Simulation summary

r2SCAN meta-GGA run on Cs₂Au₄Sn in F4̄3m finished: density = 8.00 g/cm³, cohesive energy = 3.00 eV/atom, states at Fermi level = 0.119 per eV per atom
r2SCAN meta-GGA run on CoZn in P4/mmm finished: density = 8.55 g/cm³, energy above competing phases = 63 meV/atom, cohesive energy = 3.09 eV/atom, states at Fermi level = 0.35 per eV per atom